Calculated properties

According to rev-vdW-DF2//r2SCAN+rVV10, the reaction O-[C4H12NSi]* + Ru(EtCp)(NC4H4) → O-Ru(NC4H4)* + [C4H12NSi]EtCp (Ru(EtCp)(NC4H4) = (ethylcyclopentadienyl)(pyrrolyl)ruthenium) at a full inhibitor layer of bis(dimethylamino)dimethylsilane (bound by SiMe2(NMe2)2 + H* → SiC4H12N* + C2H7N; 2.1 per nm²), less one molecule per cell, on non-crystalline SiO$_2$ with 4.1 surface OH groups per square nanometer (surface cell area 1.45 nm²) (remark: not checked against measurements; from a constrained structure, not a true saddle; one patch of a glass that a learned potential made; the reference layer relaxed to a lower form; the slab has a lower form) has an apparent barrier (transition state vs. separated reactants) of 3.90 eV and an activation barrier relative to the adsorbed state of 4.91 eV.

At the HSE06 ΔSCF on r2SCAN geometries level, a Ga atom (neighbours O at 1.86, 1.92, 1.94 and 1.96 Å; H at 1.65 Å; nearest metal Zn at 2.81 Å; 1.65 Å from the defect) at interstitial H (charge -1; as H on metal; nearest metals Ga at 1.7 Å, Zn at 1.7 Å, Zn at 2.8 Å, Ga at 3.1 Å and Zn at 3.2 Å) in amorphous InGaZnO$_4$ (remark: not checked against measurements; a learned potential made the glass; usually not the lowest form at this charge; without the cell's charged background, about 0.2 eV higher per unit of positive charge) shows a Ga 2p core-level shift (CLS) from the mean Ga binding energy in the pristine film of -0.47 eV.